DFT results

Mn2(SO4)3 (space group P21/c) / r2SCAN+U / S–O nearest-neighbor distance: 1.45 Å / Mn–O nearest-neighbor distance: 1.89 Å
Pd<sub>2</sub>Cu<sub>4</sub>Au<sub>3</sub> (space group C2/m, No. 12) / r2SCAN meta-GGA / Cu–Au nearest-neighbor distance: 2.61 Å / Pd–Cu nearest-neighbor distance: 2.61 Å
Y<sub>6</sub>Ir<sub>5</sub>Au (space group Cmmm, No. 65) / r2SCAN meta-GGA / Y–Ir nearest-neighbor distance: 2.95 Å / Y–Au nearest-neighbor distance: 3.01 Å
Sr<sub>2</sub>Zn<sub>7</sub>In (space group P-4m2, No. 115) / r2SCAN meta-GGA / shortest Zn–Zn distance: 2.55 Å / Zn–In nearest-neighbor distance: 2.70 Å / Sr–Zn nearest-neighbor distance: 3.33 Å
Sb<sub>2</sub>TeI (space group R-3m, No. 166) / r2SCAN+rVV10 / shortest Sb–Sb distance: 2.90 Å / Sb–Te nearest-neighbor distance: 2.97 Å / Sb–I nearest-neighbor distance: 3.20 Å
OsSbAs (space group Pmn2<sub>1</sub>, No. 31) / r2SCAN meta-GGA / Os–As nearest-neighbor distance: 2.48 Å / Os–Sb nearest-neighbor distance: 2.62 Å
La<sub>2</sub>YPt<sub>2</sub>AgIn<sub>3</sub> (space group Amm2, No. 38) / r2SCAN meta-GGA / Ag–In nearest-neighbor distance: 2.82 Å / Pt–In nearest-neighbor distance: 2.90 Å / Y–Pt nearest-neighbor distance: 3.06 Å / La–Pt nearest-neighbor distance: 3.10 Å
K3Ce2MgS6 (space group C2/m) / r2SCAN+rVV10 / Mg–S nearest-neighbor distance: 2.72 Å / Ce–S nearest-neighbor distance: 2.78 Å / K–S nearest-neighbor distance: 3.16 Å